Calculated properties

Within r2SCAN + spin-orbit coupling, conduction-band electrons in lanthanum palladium phosphide (LaPdP) (space group #194) (remark: The undoped crystal's own electrons and holes change the coefficient by 10 μV/K or more up to 10²¹ per cm³ at 300 K, up to 10²¹ at 600 K and up to 10²¹ at 900 K, and the second set's often at heavier doping and lower temperature too. Those values hang on the overlap, and on giving electrons and holes the same relaxation time. r2SCAN can close a real gap. HSE06 gives these bands no gap) is found to have an absolute Seebeck coefficient S(T = 300 K) at doping level N = 1e+21 cm⁻³ of -9 μV/K.